Sc8InS4 (space group #87) | r2SCAN | electrical resistivity at 300 K: 54 micro-ohm cm
PtSbS (space group #198) | PBEsol+SOC | electrical resistivity at 300 K: 73 micro-ohm cm
Mg4Rh7As6 (space group Im-3m) | r2SCAN | electrical resistivity at 300 K: 62 micro-ohm cm
YAg2Si2 (space group I4/mmm) | r2SCAN | electrical resistivity at 300 K: 12 micro-ohm cm
SmPtAs (space group #194) | r2SCAN | electrical resistivity at 300 K: 53 micro-ohm cm
In2Te (space group #164) | r2SCAN | electrical resistivity at 300 K: 33 micro-ohm cm
SrZr4Se8 (space group #166) | r2SCAN | electrical resistivity at 300 K: 110 micro-ohm cm
Cu3Au-type ScPt3 | PBEsol+SOC | electrical resistivity at 300 K: 17 micro-ohm cm
D019 WIr3 | r2SCAN | electrical resistivity at 300 K: 18 micro-ohm cm
ZrAl4C4 (space group #164) | r2SCAN | electrical resistivity at 300 K: 96 micro-ohm cm
Zr3GeN (space group Cmcm) | r2SCAN | electrical resistivity at 300 K: 37 micro-ohm cm
SrAu2Ga2 (space group P4/nmm) | r2SCAN | electrical resistivity at 300 K: 29 micro-ohm cm
Co (space group #225) | PBEsol | electrical resistivity at 300 K: 2 micro-ohm cm; vs experiment: resistivity 4.7 μΩ cm (A1, 273 K)
L21 AgAuZn2 | r2SCAN | electrical resistivity at 300 K: 7 micro-ohm cm
Fe2Ir (space group #63) | PBEsol | electrical resistivity at 300 K: 19 micro-ohm cm
NdMgPt (space group #189) | r2SCAN | electrical resistivity at 300 K: 61 micro-ohm cm